Relaxed structures from a DFT study of these cases:
- triethylaluminium adsorbed on a full inhibitor layer of aniline (bound by aniline → C6H6N* + ½ H2; 5.4 per nm²) on bare Cu(111)
- the reaction AlEt3 → C6H14Al* + H* (by C-H scission; AlEt3 = triethylaluminium) at a full inhibitor layer of aniline (bound by aniline → C6H6N* + ½ H2; 5.4 per nm²) on bare Cu(111)
- the reaction AlEt3 → AlEt2* + Et* (AlEt3 = triethylaluminium) at a full inhibitor layer of aniline (bound by aniline → C6H6N* + ½ H2; 5.4 per nm²) on bare Cu(111)
- the reaction [C6H5N]H* + AlEt3 → [C6H5N]AlEt2* + C2H6 (AlEt3 = triethylaluminium) at a full inhibitor layer of aniline (bound by aniline → C6H6N* + ½ H2; 5.4 per nm²) on bare Cu(111)
- triethylaluminium adsorbed on a full inhibitor layer of aniline (bound by aniline → C6H6N* + ½ H2; 5.4 per nm²), less one molecule per cell, on bare Cu(111)
- the reaction AlEt3 → C6H14Al* + H* (by C-H scission; AlEt3 = triethylaluminium) at a full inhibitor layer of aniline (bound by aniline → C6H6N* + ½ H2; 5.4 per nm²), less one molecule per cell, on bare Cu(111)
- the reaction [C6H6N]* + AlEt3 → Et* + [C6H6N]AlEt2 (AlEt3 = triethylaluminium) at a full inhibitor layer of aniline (bound by aniline → C6H6N* + ½ H2; 5.4 per nm²), less one molecule per cell, on bare Cu(111)
- the reaction AlEt3 → AlEt2* + Et* (AlEt3 = triethylaluminium) at a full inhibitor layer of aniline (bound by aniline → C6H6N* + ½ H2; 5.4 per nm²), less one molecule per cell, on bare Cu(111)

They can include metastable forms and reference structures, such as a clean host or a free molecule. Learned potentials proposed many of the starting structures, and made any amorphous part.

A slab (AlC54Cu108H63N8), relaxed in r2SCAN+rVV10 with the first 54 atoms held:
234
Lattice="13.0813 0 0 -6.5407 11.3288 0 0 0 30" pbc="T T F"
Cu 2.907 0 6
Cu 7.267 0 6
Cu 11.628 0 6
Cu 0.727 1.259 6
Cu 5.087 1.259 6
Cu 9.448 1.259 6
Cu -1.454 2.518 6
Cu 2.907 2.518 6
Cu 7.267 2.518 6
Cu 0.727 3.776 6
Cu 5.087 3.776 6
Cu 9.448 3.776 6
Cu -1.454 5.035 6
Cu 2.907 5.035 6
Cu 7.267 5.035 6
Cu -3.634 6.294 6
Cu 0.727 6.294 6
Cu 5.087 6.294 6
Cu -1.454 7.553 6
Cu 2.907 7.553 6
Cu 7.267 7.553 6
Cu -3.634 8.811 6
Cu 0.727 8.811 6
Cu 5.087 8.811 6
Cu -5.814 10.07 6
Cu -1.453 10.07 6
Cu 2.907 10.07 6
Cu 1.454 0 8.056
Cu 5.814 0 8.056
Cu 10.174 0 8.056
Cu -0.727 1.259 8.056
Cu 3.634 1.259 8.056
Cu 7.994 1.259 8.056
Cu 1.454 2.518 8.056
Cu 5.814 2.518 8.056
Cu 10.174 2.518 8.056
Cu -0.727 3.776 8.056
Cu 3.634 3.776 8.056
Cu 7.994 3.776 8.056
Cu -2.907 5.035 8.056
Cu 1.454 5.035 8.056
Cu 5.814 5.035 8.056
Cu -0.727 6.294 8.056
Cu 3.634 6.294 8.056
Cu 7.994 6.294 8.056
Cu -2.907 7.553 8.056
Cu 1.454 7.553 8.056
Cu 5.814 7.553 8.056
Cu -5.087 8.811 8.056
Cu -0.727 8.811 8.056
Cu 3.634 8.811 8.056
Cu -2.907 10.07 8.056
Cu 1.454 10.07 8.056
Cu 5.814 10.07 8.056
Cu 8.682 0.002 10.062
Cu 6.527 1.211 10.088
Cu 2.172 1.283 10.142
Cu 10.898 1.256 10.096
Cu 4.347 2.503 10.087
Cu 8.714 2.521 10.082
Cu 10.894 3.746 10.088
Cu 2.184 3.78 10.111
Cu 6.489 3.751 10.095
Cu 0.016 5.044 10.077
Cu 4.327 5.007 10.136
Cu 8.743 4.997 10.129
Cu -2.226 6.277 10.094
Cu 2.192 6.319 10.122
Cu 6.561 6.274 10.089
Cu 0.024 7.545 10.13
Cu 4.37 7.541 10.079
Cu -2.193 8.791 10.07
Cu 2.173 8.8 10.077
Cu -0.04 10.044 10.127
Cu 4.387 10.04 10.064
Cu -4.352 10.056 10.114
Cu -6.518 11.32 10.097
Cu -2.229 11.307 10.126
Cu -0.022 2.475 10.159
Cu 8.72 7.544 10.154
Cu 6.54 8.746 10.167
Cu -1.432 5.037 12.02
Cu -1.442 7.498 12.039
Cu 2.919 10.158 11.976
Cu 11.633 0.008 12.06
Cu 5.084 1.217 12.063
Cu 9.415 1.224 12.08
Cu 7.253 2.447 12.062
Cu 0.716 3.761 12.07
Cu 7.255 4.927 12.056
Cu 5.124 6.251 12.056
Cu 3.029 7.664 12.131
Cu -1.555 10.031 12.149
Cu 7.263 10.015 12.074
Cu 2.824 0.079 12.202
Cu -1.455 2.532 12.234
Cu 2.96 2.612 12.175
Cu 5.115 3.743 12.245
Cu 9.427 3.662 12.226
Cu 2.849 5.167 12.185
Cu 9.437 6.209 12.242
Cu 0.704 6.302 12.237
Cu -3.617 8.786 12.17
Cu 0.791 8.8 12.172
Cu 5.155 8.82 12.233
Cu 0.676 11.31 12.225
Cu 0.691 1.241 12.284
Cu 7.279 7.433 12.299
N 3.962 3.319 13.832
N 10.747 3.307 13.849
N 1.888 6.002 13.824
N 3.895 8.604 13.775
N -2.622 9.362 13.832
N 0.548 10.062 13.751
N 1.821 0.752 13.886
N 8.381 6.741 13.894
H 7.307 4.221 13.959
H -2.357 4.31 14.041
H -1.517 6.86 13.995
H 3.41 9.482 13.975
H -0.359 9.636 13.951
H 3.508 4.192 14.097
H 2.326 6.892 14.056
H 7.133 9.662 14.09
H 5.174 0.897 14.21
H 2.279 1.611 14.184
H 0.72 3.594 14.226
H -4.293 7.604 14.247
H -3.056 10.221 14.163
H 5.115 6.245 14.343
H 11.564 0.775 14.356
H 8.339 0.973 14.549
C 7.609 4.635 14.928
C 4.332 2.711 15.043
C 1.556 5.413 15.05
C 8.153 5.921 15.012
C -1.684 7.366 14.952
C 4.292 8.123 15.033
C -2.251 8.645 14.986
C -5.632 10.111 15.038
C 1.084 10.331 15.028
C 1.519 0.04 15.056
C 4.94 1.455 15.122
C 10.882 2.686 15.097
C 0.971 4.148 15.136
C 11.351 1.373 15.243
C 4.895 6.876 15.208
C 8.213 0.23 15.334
H 0.432 8.449 15.824
H 6.996 2.854 15.936
C 7.418 3.844 16.05
H 3.603 9.887 16.044
H -0.908 5.705 16.051
C -1.341 6.694 16.116
H 6.778 8.418 16.145
C 0.877 9.406 16.06
C 4.064 3.382 16.247
H 3.588 4.352 16.213
H 10.241 4.43 16.172
C 1.839 6.091 16.247
H 2.29 7.074 16.208
C 4.048 8.908 16.169
C -2.465 9.215 16.25
C 7.23 9.397 16.204
C 1.869 0.567 16.311
C 10.627 3.423 16.263
C 8.491 6.381 16.296
H -2.919 10.194 16.311
C 5.267 0.902 16.353
H 2.353 1.533 16.362
H 0.26 2.595 16.404
C 0.701 3.577 16.367
H -4.162 7.368 16.405
H -0.804 11.26 16.392
C 11.613 0.851 16.499
C 5.209 6.425 16.481
C 8.518 0.546 16.65
H 5.671 5.458 16.596
H 5.469 11.178 16.585
H 8.915 1.525 16.874
C 7.746 4.323 17.314
C 8.284 5.6 17.424
C -1.543 7.283 17.359
C 4.356 8.448 17.438
C -2.111 8.55 17.413
C 1.195 9.723 17.369
C -5.502 9.933 17.44
C 5.003 1.58 17.537
C 4.399 2.83 17.472
C 10.901 2.903 17.517
C 0.993 4.251 17.549
C 1.561 5.516 17.477
C -4.924 11.196 17.482
C 11.413 1.616 17.644
C 4.935 7.196 17.605
C 1.738 10.967 17.673
H 1.013 8.992 18.149
H 7.581 3.707 18.189
H -1.263 6.754 18.263
H 4.147 9.082 18.294
H 7.399 9.366 18.346
H 1.9 0.314 18.43
H 4.181 3.389 18.376
H 10.729 3.53 18.386
H 8.555 6.002 18.395
H 1.798 6.068 18.381
H -2.29 9.035 18.367
H 5.271 1.136 18.488
H 0.775 3.789 18.504
H 11.699 1.201 18.605
H 5.187 6.824 18.592
H 1.97 11.23 18.697
H 7.623 1.837 19.452
H 5.726 10.704 19.667
H -1.164 4.736 19.857
H 9.02 3.822 20.181
H -0.046 2.479 20.263
H 3.29 10.835 20.383
C 7.628 2.183 20.489
H 6.734 2.8 20.623
C 5.419 10.591 20.711
Al 10.604 1.921 20.801
C 8.921 2.937 20.823
C -0.824 4.423 20.848
H 5.38 9.516 20.912
C -0.774 2.895 20.972
H 0.152 4.89 21.01
C 4.082 11.29 20.988
H 7.505 1.295 21.115
H 6.225 11.004 21.322
H -1.516 4.862 21.572
H 8.848 3.356 21.839
H -0.364 2.623 21.957
H 3.775 11.087 22.026

A slab (AlC54Cu108H63N8), relaxed in r2SCAN+rVV10 with the first 54 atoms held:
234
Lattice="13.0813 0 0 -6.5407 11.3288 0 0 0 30" pbc="T T F"
Cu 2.907 0 6
Cu 7.267 0 6
Cu 11.628 0 6
Cu 0.727 1.259 6
Cu 5.087 1.259 6
Cu 9.448 1.259 6
Cu -1.454 2.518 6
Cu 2.907 2.518 6
Cu 7.267 2.518 6
Cu 0.727 3.776 6
Cu 5.087 3.776 6
Cu 9.448 3.776 6
Cu -1.454 5.035 6
Cu 2.907 5.035 6
Cu 7.267 5.035 6
Cu -3.634 6.294 6
Cu 0.727 6.294 6
Cu 5.087 6.294 6
Cu -1.454 7.553 6
Cu 2.907 7.553 6
Cu 7.267 7.553 6
Cu -3.634 8.811 6
Cu 0.727 8.811 6
Cu 5.087 8.811 6
Cu -5.814 10.07 6
Cu -1.453 10.07 6
Cu 2.907 10.07 6
Cu 1.454 0 8.056
Cu 5.814 0 8.056
Cu 10.174 0 8.056
Cu -0.727 1.259 8.056
Cu 3.634 1.259 8.056
Cu 7.994 1.259 8.056
Cu 1.454 2.518 8.056
Cu 5.814 2.518 8.056
Cu 10.174 2.518 8.056
Cu -0.727 3.776 8.056
Cu 3.634 3.776 8.056
Cu 7.994 3.776 8.056
Cu -2.907 5.035 8.056
Cu 1.454 5.035 8.056
Cu 5.814 5.035 8.056
Cu -0.727 6.294 8.056
Cu 3.634 6.294 8.056
Cu 7.994 6.294 8.056
Cu -2.907 7.553 8.056
Cu 1.454 7.553 8.056
Cu 5.814 7.553 8.056
Cu -5.087 8.811 8.056
Cu -0.727 8.811 8.056
Cu 3.634 8.811 8.056
Cu -2.907 10.07 8.056
Cu 1.454 10.07 8.056
Cu 5.814 10.07 8.056
Cu 8.682 0.004 10.063
Cu 6.527 1.214 10.089
Cu 2.173 1.284 10.144
Cu 10.898 1.257 10.098
Cu 4.347 2.504 10.089
Cu 8.714 2.522 10.084
Cu 10.895 3.746 10.09
Cu 2.184 3.781 10.114
Cu 6.489 3.753 10.097
Cu 0.017 5.045 10.078
Cu 4.327 5.008 10.138
Cu 8.743 4.997 10.131
Cu -2.225 6.278 10.095
Cu 2.192 6.319 10.125
Cu 6.561 6.275 10.09
Cu 0.025 7.546 10.133
Cu 4.37 7.541 10.08
Cu -2.193 8.792 10.07
Cu 2.172 8.801 10.079
Cu -0.04 10.046 10.129
Cu 4.387 10.041 10.064
Cu -4.352 10.057 10.116
Cu -6.517 11.321 10.099
Cu -2.229 11.309 10.127
Cu -0.022 2.476 10.162
Cu 8.72 7.545 10.155
Cu 6.54 8.748 10.169
Cu -1.432 5.038 12.021
Cu -1.444 7.499 12.042
Cu 2.92 10.159 11.975
Cu 11.634 0.008 12.062
Cu 5.084 1.218 12.067
Cu 9.417 1.226 12.083
Cu 7.254 2.449 12.065
Cu 0.716 3.762 12.075
Cu 7.255 4.929 12.059
Cu 5.123 6.251 12.058
Cu 3.026 7.664 12.131
Cu -1.556 10.032 12.147
Cu 7.264 10.015 12.08
Cu 2.825 0.079 12.205
Cu -1.453 2.53 12.24
Cu 2.961 2.612 12.178
Cu 9.426 3.663 12.228
Cu 2.849 5.165 12.188
Cu 9.438 6.209 12.242
Cu 0.704 6.302 12.243
Cu -3.617 8.787 12.173
Cu 0.788 8.801 12.177
Cu 5.155 8.821 12.231
Cu 0.679 11.314 12.223
Cu 0.691 1.242 12.289
Cu 5.116 3.744 12.251
Cu 7.277 7.435 12.299
N 0.544 10.067 13.746
N 3.964 3.318 13.837
N 1.89 5.998 13.828
N 3.893 8.608 13.769
N -2.62 9.367 13.833
N 1.825 0.755 13.889
N 10.748 3.299 13.852
N 8.382 6.742 13.889
H -0.373 9.665 13.948
H 7.329 4.212 13.973
H -2.353 4.305 14.036
H -1.518 6.864 14.002
H 3.408 9.485 13.972
H 3.507 4.19 14.102
H 2.33 6.887 14.057
H 7.131 9.669 14.11
H 5.182 0.9 14.214
H 2.286 1.615 14.182
H 0.717 3.592 14.243
H -4.294 7.608 14.238
H -3.056 10.227 14.163
H 5.112 6.247 14.331
H 11.566 0.772 14.394
H 8.339 0.973 14.556
C 7.619 4.639 14.941
C 4.34 2.713 15.048
C 8.154 5.93 15.014
C -1.687 7.371 14.958
C 4.295 8.126 15.025
C -2.251 8.652 14.989
C 1.088 10.326 15.023
C 1.522 0.051 15.063
C 4.952 1.459 15.126
C 10.876 2.691 15.107
C 0.969 4.151 15.149
C 1.557 5.414 15.056
C -5.634 10.125 15.056
C 4.896 6.878 15.198
C 8.218 0.222 15.336
C 11.348 1.381 15.273
H 0.436 8.438 15.802
H 7.013 2.867 15.968
C 0.884 9.392 16.046
H 3.618 9.892 16.04
C 7.428 3.861 16.072
H -0.917 5.711 16.062
C -1.348 6.701 16.124
H 3.591 4.351 16.219
H 10.226 4.448 16.156
C 1.844 6.097 16.25
H 2.3 7.077 16.204
H 6.768 8.445 16.178
C 4.057 8.911 16.163
C 7.225 9.423 16.228
C 1.877 0.586 16.313
C 4.073 3.384 16.252
C 10.614 3.442 16.262
C 8.485 6.407 16.292
C -2.465 9.225 16.252
H -2.915 10.206 16.31
C 5.285 0.909 16.357
H 2.367 1.55 16.355
H 0.252 2.608 16.427
C 0.696 3.59 16.384
H -4.175 7.398 16.39
H -0.786 11.267 16.396
C 11.606 0.877 16.537
C 5.211 6.423 16.469
H 5.67 5.455 16.581
H 5.466 11.207 16.637
C 8.524 0.528 16.654
H 8.92 1.507 16.886
C 7.745 4.36 17.332
C 8.275 5.64 17.428
C -1.554 7.291 17.366
C 4.366 8.447 17.43
C -2.116 8.56 17.417
C 1.206 9.697 17.356
C 5.028 1.589 17.541
C 4.418 2.837 17.477
C 10.888 2.942 17.524
C 1.563 5.532 17.483
C -5.506 9.968 17.46
C -4.917 11.226 17.49
C 0.989 4.27 17.562
C 4.94 7.193 17.595
C 11.404 1.659 17.672
C 1.749 10.938 17.669
H 1.026 8.96 18.132
H 7.577 3.756 18.215
H -1.284 6.759 18.271
H 4.164 9.081 18.287
H 1.913 0.35 18.433
H 4.203 3.397 18.381
H 10.725 3.583 18.383
H 1.804 6.088 18.383
H 8.537 6.057 18.395
H -2.297 9.047 18.369
H 7.387 9.414 18.373
H 5.306 1.148 18.491
H 0.767 3.814 18.52
H 11.696 1.27 18.642
H 5.193 6.819 18.58
H 1.982 11.191 18.695
H 7.865 1.956 19.346
H 10.109 4.837 20.015
H 3.865 10.592 19.998
H 12.805 0.12 20.117
H -1.011 3.2 20.344
C 8.095 1.933 20.419
Al 10.037 1.693 20.655
H 0.929 11.182 20.713
H 7.805 2.925 20.788
C 4.214 11.197 20.845
H 6.163 1.01 20.93
C 11.209 3.232 21.025
C -2.524 4.62 20.989
C 5.735 11.06 20.992
C 7.234 0.852 21.091
H 6.053 10.021 21.117
H -1.813 5.425 21.199
H 9.752 4.702 21.723
H 3.719 10.744 21.717
H 12.647 0.288 21.855
H -1.429 3.062 22.017
H 7.39 0.822 22.173

A slab (AlC48Cu108H57N7), relaxed in r2SCAN+rVV10 with the first 54 atoms held:
221
Lattice="13.0813 0 0 -6.5407 11.3288 0 0 0 27.5" pbc="T T F"
Cu 2.907 0 6
Cu 7.267 0 6
Cu 11.628 0 6
Cu 0.727 1.259 6
Cu 5.087 1.259 6
Cu 9.448 1.259 6
Cu -1.454 2.518 6
Cu 2.907 2.518 6
Cu 7.267 2.518 6
Cu 0.727 3.776 6
Cu 5.087 3.776 6
Cu 9.448 3.776 6
Cu -1.454 5.035 6
Cu 2.907 5.035 6
Cu 7.267 5.035 6
Cu -3.634 6.294 6
Cu 0.727 6.294 6
Cu 5.087 6.294 6
Cu -1.454 7.553 6
Cu 2.907 7.553 6
Cu 7.267 7.553 6
Cu -3.634 8.811 6
Cu 0.727 8.811 6
Cu 5.087 8.811 6
Cu -5.814 10.07 6
Cu -1.453 10.07 6
Cu 2.907 10.07 6
Cu 1.454 0 8.055
Cu 5.814 0 8.055
Cu 10.174 0 8.055
Cu -0.727 1.259 8.055
Cu 3.634 1.259 8.055
Cu 7.994 1.259 8.055
Cu 1.454 2.518 8.055
Cu 5.814 2.518 8.055
Cu 10.174 2.518 8.055
Cu -0.727 3.776 8.055
Cu 3.634 3.776 8.055
Cu 7.994 3.776 8.055
Cu -2.907 5.035 8.055
Cu 1.454 5.035 8.055
Cu 5.814 5.035 8.055
Cu -0.727 6.294 8.055
Cu 3.634 6.294 8.055
Cu 7.994 6.294 8.055
Cu -2.907 7.553 8.055
Cu 1.454 7.553 8.055
Cu 5.814 7.553 8.055
Cu -5.087 8.811 8.055
Cu -0.727 8.811 8.055
Cu 3.634 8.811 8.055
Cu -2.907 10.07 8.055
Cu 1.454 10.07 8.055
Cu 5.814 10.07 8.055
Cu 6.538 1.205 10.098
Cu 10.896 1.226 10.07
Cu 2.173 1.274 10.119
Cu -0.001 2.481 10.106
Cu 4.352 2.498 10.082
Cu 8.713 2.513 10.061
Cu 2.172 3.775 10.1
Cu 6.492 3.753 10.095
Cu 10.906 3.759 10.068
Cu 4.317 5.003 10.128
Cu 8.731 5.038 10.087
Cu 0.011 5.057 10.086
Cu -2.209 6.291 10.105
Cu 2.186 6.315 10.134
Cu 6.552 6.284 10.09
Cu 4.355 7.54 10.095
Cu -2.185 8.798 10.083
Cu 2.172 8.795 10.109
Cu -0.027 10.047 10.149
Cu 4.387 10.027 10.09
Cu -4.363 10.056 10.116
Cu -6.522 11.315 10.104
Cu -2.225 11.305 10.126
Cu 2.151 11.319 10.072
Cu -4.359 7.563 10.156
Cu 0.029 7.555 10.162
Cu 6.526 8.744 10.179
Cu 7.26 4.943 12.044
Cu 5.105 6.229 12.047
Cu 2.944 10.135 12.011
Cu 5.102 1.212 12.067
Cu 9.453 1.268 12.077
Cu 7.284 2.469 12.058
Cu 11.6 2.484 12.102
Cu 2.947 2.576 12.137
Cu 0.674 3.737 12.061
Cu 9.467 3.734 12.084
Cu -1.476 5.004 12.062
Cu -1.432 7.514 12.08
Cu 7.23 9.998 12.099
Cu 5.088 11.318 12.095
Cu 2.79 0.084 12.172
Cu 5.108 3.741 12.228
Cu 2.792 5.097 12.171
Cu -3.601 6.265 12.221
Cu 2.986 7.6 12.183
Cu -3.596 8.832 12.181
Cu -1.502 10.049 12.164
Cu 0.727 11.324 12.248
Cu 0.672 1.264 12.252
Cu 0.693 6.317 12.254
Cu 7.298 7.428 12.294
Cu 0.792 8.828 12.252
Cu 5.131 8.769 12.3
N 3.955 3.281 13.783
H 8.252 4.112 13.823
N -2.629 9.643 13.796
N 1.831 0.758 13.871
H -0.663 4.242 13.945
N 1.594 5.753 13.915
N 8.501 6.812 13.879
N 3.968 8.232 13.856
N 0.737 10.146 13.857
H 5.409 5.909 14.025
H -3.073 10.537 14.015
H 9.458 0.399 14.128
H 3.36 4.057 14.078
H 2.221 1.641 14.195
H 6.19 1.78 14.198
H -4.261 7.707 14.244
H 3.503 9.077 14.187
H -5.317 9.497 14.199
H -0.187 9.852 14.17
H 2.253 6.444 14.268
H -1.56 7.196 14.305
C 8.378 4.546 14.824
C 1.143 0.187 14.945
C -0.208 4.41 14.926
C 4.375 2.655 14.974
C 0.954 5.187 15.026
C 8.474 5.932 14.972
C 5.041 6.311 14.975
C 4.317 7.507 15.008
C -2.282 9.099 15.042
C -5.69 10.143 14.994
C 1.472 10.397 15.026
C 5.553 1.911 15.075
C 2.571 11.265 15.055
C -1.733 7.82 15.186
H 8.381 2.616 15.734
H -1.763 3.331 15.915
C 8.44 3.683 15.906
C 0.726 0.982 16.022
H 0.937 2.042 16.009
C -0.842 3.887 16.044
C 3.626 2.857 16.14
H 2.721 3.448 16.083
H 5.937 4.709 16.073
C 5.363 5.625 16.137
H 6.509 8.524 16.075
C 6.701 9.59 16.056
H -2.907 10.865 16.114
H 10.555 0.982 16.23
C 1.053 9.842 16.248
C -2.506 9.859 16.206
C 9.72 0.292 16.252
C 5.98 1.434 16.306
C 1.46 5.408 16.321
C 8.597 6.424 16.28
C 3.94 7.994 16.269
H 3.4 8.927 16.327
H 0.232 9.139 16.252
H 6.918 0.904 16.371
H 2.358 6.002 16.44
C -1.456 7.309 16.444
H 8.673 7.496 16.436
H -1.077 6.305 16.532
C -0.016 0.441 17.059
C 6.237 10.402 17.095
C 8.579 4.187 17.193
C -0.319 4.105 17.315
C 4.057 2.383 17.366
C 0.841 4.867 17.438
C 8.648 5.566 17.367
C 4.973 6.117 17.377
C 4.263 7.31 17.431
C 1.648 10.215 17.443
C 5.244 1.668 17.461
C -2.21 9.347 17.459
C 2.707 11.121 17.461
C -1.69 8.063 17.588
H -0.392 1.1 17.835
H 5.537 9.993 17.818
H 8.624 3.515 18.043
H 3.464 2.591 18.248
H -0.821 3.713 18.193
H 5.231 5.577 18.281
H -2.394 9.957 18.336
H 9.705 0.094 18.396
H 5.597 1.3 18.418
H 1.268 5.056 18.417
H 8.747 5.99 18.359
H 3.949 7.715 18.386
H 1.276 9.79 18.369
H -4.567 8.312 18.481
H -1.477 7.648 18.566
H 2.773 0.407 18.663
H 6.936 7.811 19.038
H 1.171 2.238 19.212
C 7.802 8.43 19.304
Al -5.783 10.33 19.444
H 4.1 9.545 19.512
C 2.194 0.348 19.592
C 1.735 1.749 20.013
H 11.76 0.423 20.052
H 2.566 2.417 20.267
H -3.643 11.285 20.342
C 5.638 10.804 20.418
C 4.537 9.742 20.496
H 8.722 6.857 20.555
C 8.44 7.916 20.605
H 1.08 1.717 20.887
H -3.733 8.472 20.853
H 4.924 8.787 20.862
H 3.709 10.029 21.154
H 5.972 11.046 21.439
H 7.764 8.018 21.46

A slab (AlC48Cu108H57N7), relaxed in r2SCAN+rVV10 with the first 54 atoms held:
221
Lattice="13.0813 0 0 -6.5407 11.3288 0 0 0 27.5" pbc="T T F"
Cu 2.907 0 6
Cu 7.267 0 6
Cu 11.628 0 6
Cu 0.727 1.259 6
Cu 5.087 1.259 6
Cu 9.448 1.259 6
Cu -1.454 2.518 6
Cu 2.907 2.518 6
Cu 7.267 2.518 6
Cu 0.727 3.776 6
Cu 5.087 3.776 6
Cu 9.448 3.776 6
Cu -1.454 5.035 6
Cu 2.907 5.035 6
Cu 7.267 5.035 6
Cu -3.634 6.294 6
Cu 0.727 6.294 6
Cu 5.087 6.294 6
Cu -1.454 7.553 6
Cu 2.907 7.553 6
Cu 7.267 7.553 6
Cu -3.634 8.811 6
Cu 0.727 8.811 6
Cu 5.087 8.811 6
Cu -5.814 10.07 6
Cu -1.453 10.07 6
Cu 2.907 10.07 6
Cu 1.454 0 8.055
Cu 5.814 0 8.055
Cu 10.174 0 8.055
Cu -0.727 1.259 8.055
Cu 3.634 1.259 8.055
Cu 7.994 1.259 8.055
Cu 1.454 2.518 8.055
Cu 5.814 2.518 8.055
Cu 10.174 2.518 8.055
Cu -0.727 3.776 8.055
Cu 3.634 3.776 8.055
Cu 7.994 3.776 8.055
Cu -2.907 5.035 8.055
Cu 1.454 5.035 8.055
Cu 5.814 5.035 8.055
Cu -0.727 6.294 8.055
Cu 3.634 6.294 8.055
Cu 7.994 6.294 8.055
Cu -2.907 7.553 8.055
Cu 1.454 7.553 8.055
Cu 5.814 7.553 8.055
Cu -5.087 8.811 8.055
Cu -0.727 8.811 8.055
Cu 3.634 8.811 8.055
Cu -2.907 10.07 8.055
Cu 1.454 10.07 8.055
Cu 5.814 10.07 8.055
Cu 6.538 1.206 10.1
Cu 10.895 1.226 10.07
Cu 2.173 1.275 10.12
Cu -0.002 2.481 10.106
Cu 4.352 2.497 10.082
Cu 8.713 2.513 10.061
Cu 2.172 3.775 10.101
Cu 6.492 3.754 10.096
Cu 10.906 3.759 10.068
Cu 4.316 5.004 10.129
Cu 8.731 5.037 10.087
Cu 0.01 5.057 10.086
Cu -2.209 6.292 10.106
Cu 2.186 6.314 10.136
Cu 6.552 6.284 10.09
Cu 4.355 7.539 10.095
Cu -2.184 8.798 10.083
Cu 2.172 8.795 10.11
Cu 4.386 10.026 10.09
Cu -4.364 10.057 10.116
Cu -6.522 11.315 10.105
Cu -2.225 11.305 10.128
Cu 2.15 11.319 10.072
Cu -4.358 7.563 10.157
Cu 0.029 7.555 10.163
Cu 6.526 8.744 10.181
Cu -0.027 10.047 10.151
Cu 7.261 4.944 12.045
Cu 5.106 6.229 12.047
Cu 2.943 10.135 12.011
Cu 5.101 1.213 12.069
Cu 9.454 1.267 12.078
Cu 7.285 2.47 12.058
Cu 11.6 2.483 12.101
Cu 2.947 2.576 12.138
Cu 0.674 3.736 12.06
Cu 9.467 3.733 12.085
Cu -1.476 5.003 12.062
Cu -1.431 7.514 12.083
Cu 7.23 9.998 12.099
Cu 5.088 11.318 12.095
Cu 2.792 0.084 12.172
Cu 5.111 3.741 12.228
Cu 2.79 5.097 12.176
Cu -3.6 6.263 12.221
Cu 2.986 7.6 12.182
Cu -3.596 8.832 12.182
Cu -1.501 10.05 12.166
Cu 0.726 11.325 12.25
Cu 0.672 1.264 12.254
Cu 0.693 6.317 12.253
Cu 7.297 7.429 12.294
Cu 0.791 8.828 12.254
Cu 5.132 8.77 12.302
N 3.961 3.278 13.783
H 8.272 4.106 13.833
N -2.629 9.641 13.798
N 1.832 0.758 13.869
H -0.641 4.231 13.94
N 1.604 5.757 13.912
N 8.504 6.809 13.877
N 3.966 8.233 13.856
N 0.735 10.148 13.859
H 5.399 5.904 14.023
H -3.073 10.534 14.017
H 9.453 0.401 14.13
H 3.367 4.055 14.078
H 2.228 1.638 14.194
H 6.197 1.78 14.2
H -4.263 7.706 14.24
H 3.5 9.077 14.187
H -5.327 9.497 14.191
H -0.19 9.855 14.171
H 2.258 6.453 14.265
H -1.556 7.195 14.306
C 8.388 4.546 14.833
C 1.149 0.185 14.945
C -0.189 4.403 14.922
C 4.382 2.654 14.975
C 0.967 5.189 15.024
C 8.477 5.933 14.974
C 5.038 6.311 14.974
C 4.318 7.509 15.009
C -2.284 9.095 15.045
C -5.691 10.143 14.991
C 1.47 10.397 15.028
C 5.559 1.911 15.077
C 2.57 11.264 15.056
C -1.735 7.817 15.188
H 8.393 2.621 15.755
H -1.738 3.312 15.908
C 8.446 3.69 15.92
C 0.747 0.976 16.031
H 0.966 2.035 16.022
C -0.821 3.877 16.039
C 3.633 2.859 16.141
H 2.729 3.452 16.083
H 5.938 4.711 16.072
C 5.366 5.628 16.136
H 6.504 8.525 16.069
C 6.703 9.589 16.055
H -2.915 10.858 16.119
H 10.562 0.972 16.23
C -2.514 9.852 16.209
C 9.725 0.284 16.252
C 5.986 1.434 16.309
C 1.468 5.416 16.319
C 8.591 6.433 16.28
C 3.947 7.999 16.269
H 3.411 8.934 16.328
H 0.228 9.141 16.254
C 1.052 9.841 16.25
H 6.923 0.904 16.375
H 2.36 6.02 16.439
C -1.461 7.303 16.446
H 8.665 7.506 16.428
H -1.079 6.299 16.532
C 0.012 0.434 17.072
C 6.254 10.399 17.101
C 8.572 4.201 17.206
C -0.304 4.1 17.311
C 4.063 2.385 17.368
C 0.85 4.872 17.436
C 8.637 5.582 17.372
C 4.984 6.124 17.378
C 4.275 7.318 17.432
C 1.652 10.209 17.444
C 5.249 1.668 17.463
C -2.222 9.337 17.462
C 2.715 11.111 17.461
C -1.701 8.054 17.591
H 5.565 9.988 17.835
H -0.353 1.094 17.853
H 8.612 3.535 18.06
H 3.471 2.596 18.249
H -0.805 3.706 18.188
H 5.248 5.588 18.281
H -2.41 9.945 18.34
H 9.718 0.076 18.396
H 5.602 1.301 18.42
H 1.273 5.066 18.416
H 8.727 6.012 18.362
H 3.965 7.726 18.388
H -4.673 8.342 18.427
H 1.281 9.783 18.371
H -1.492 7.636 18.569
H 2.787 0.432 18.7
H 1.175 2.264 19.242
H 6.958 7.824 19.246
C 7.838 8.47 19.353
H 4.156 9.518 19.537
Al -5.764 10.366 19.495
C 2.213 0.384 19.632
H 11.76 0.462 19.973
C 1.757 1.79 20.039
H 2.59 2.464 20.267
H 2.921 0.001 20.383
C 5.632 10.87 20.411
H 9.004 6.96 20.466
C -4.386 8.009 20.541
C 4.535 9.808 20.521
H -3.47 8.601 20.626
H 1.118 1.771 20.926
H 4.906 8.895 20.993
H 3.67 10.143 21.103
H 5.932 11.178 21.424
H 8.166 8.11 21.493
